formula & case & theory & remark & result \\
\hline
ZnEt2 adsorbed on bare RuAl(110) & not dissociated, surface concentration 1.00E14 cm-2 & r²SCAN+rVV10 & at best metastable, as a reacted form is lower in r2SCAN+rVV10 & shortest adsorbate–surface Zn–Ru distance 2.64 angstrom; shortest adsorbate–surface Zn–Al distance 2.57 angstrom; shortest adsorbate–surface C–Ru distance 2.46 angstrom; shortest adsorbate–surface H–Ru distance 2.01 angstrom; largest Δr(Zn–C) upon adsorption 0.077 angstrom; largest Δr(C–H) upon adsorption 0.033 angstrom \\
atomic Zn adsorbed on Ru(0001) & - & rev-vdW-DF2 & - & shortest Zn-Ru distance (adsorbate Zn, surface Ru) 2.58 angstrom \\